r2SCAN+rVV10 gives a W self-adatom on W(110) with 25 at.% Si in the outermost layer (remark: the added element's arrangement is assumed) a nearest-neighbour distance to W at the saddle point for the most facile hop of 2.38 Å, an adatom z coordinate at the saddle point of the easiest hop, with the clean surface's topmost atom at z = 0 of 1.84 Å, a Bader charge at the transition state for the most favourable hop of -0.08 e and an abs(μ_spin) on the adatom (Hirshfeld, easiest-hop saddle) of 0.48 μ_B.